Within DFT-r2SCAN, PaLiNS (space group R3̄m, No. 166) is found to have an electrons per atom (filled shells, S 3p) of 4.9 and a band centre from the valence band top (filled shells, S 3p) of -4.18 eV.
Within DFT-r2SCAN, Ag₂Au₈In intermetallic (space group C2/m, No. 12) is found to have a formation energy of -0.1 eV/atom.
Within DFT-r2SCAN, Li₂Ca intermetallic (space group Fd3̄m, No. 227) is found to have a mean Bader basin volume (Li) of 4.9 Å³ and a mean Bader basin volume (Ca) of 35.0 Å³.
the radium iridium hydride Ra₃Ir₂H₁₂ (space group P3̄m1, No. 164) was studied in DFT-r2SCAN, where its mean Bader charge (Ra) equals 1.55 e, its mean Bader charge (Ir) equals 0.04 e and its mean Bader charge (H) equals -0.39 e.
Within DFT-HSE06, Sr4Zn3Sb8 (space group I-42m) is found to have a calculated band gap of 0.0 eV.
Within r2SCAN+rVV10, BiLa₄PS₂ (space group P2/m, No. 10) is found to have an interband ε2 (3 eV) of 7.0 and an interband ε2 (5 eV) of 7.3.
Within r2SCAN+rVV10, Y₂Se₂S (space group C2/m, No. 12) is found to have a hole mass (at 2° from the normal to the ab plane) of 1.2 m_e, a hole mass (along b) of 1.7 m_e and a hole mass (at 2° from a) of 2.3 m_e.
Within DFT-HSE06, NiAs-type chromium(II) selenide is found to have a calculated gap of one spin of 2.90 eV.
Within DFT-r2SCAN, the copper gallium fluoride CuGaF₅ (space group Immm, No. 71) is found to have a hole mass (along a) of 2.9 m_e.
Within DFT-r2SCAN, MnPt₅Cu₂ intermetallic (space group I4/mmm, No. 139) is found to have a volume of 14 Å³/atom.
Within DFT-HSE06, SnPdNiLaSb (space group P4/nmm, No. 129) is found to have a calculated band gap with spin-orbit coupling of 0.00 eV.
the lanthanum cobalt tin antimonide La₄CoSnSb (space group Cmcm, No. 63) was studied in DFT-r2SCAN, where its mean Bader charge (La) equals 1.27 e, its mean Bader charge (Co) equals -1.33 e, its mean Bader charge (Sn) equals -1.94 e and its mean Bader charge (Sb) equals -1.79 e.
Within r2SCAN+U+rVV10, CoN₄H₁₀S₂O₈ (space group P1̄, No. 2) is found to have an elastic constant (C24) of -5.9 GPa, an elastic constant (C25) of 2.4 GPa, an elastic constant (C26) of 5.8 GPa, an elastic constant (C34) of -5.8 GPa, an elastic constant (C35) of -0.3 GPa and an elastic constant (C36) of -2.5 GPa.
Zr2Mn2In (space group Cmmm) was studied in DFT-r2SCAN, where its states at the Fermi level equals 0.83 per eV per atom.
the lithium molybdenum oxide Li₄MoO₅ (space group P1̄, No. 2) was studied in DFT-r2SCAN, where its hole mass (at 7° from [101]) equals 2.6 m_e, its hole mass (at 16° from [110]) equals 3.2 m_e and its hole mass (at 31° from [011]) equals 14 m_e.
Sr2MgZn3Si4 (space group P-4m2) was studied in DFT-r2SCAN, where its states at the Fermi level equals 0.20 per eV per atom.